DFT results

When the Si3≡C• center with its central C replaced by P near the polar-face 4H-SiC/SiO2 interface (distance from interface 2 1.0 Å, within 4H-SiC, (000-1) C-face in contact with SiO2) is calculated with hybrid DFT (HSE06) (remark: one site in one model; not checked against measurements), the passivation reaction energy (negative if exothermic) exchanging atoms with black P and graphite (Fermi level at mid-gap of 4H-SiC) is -1.07 eV.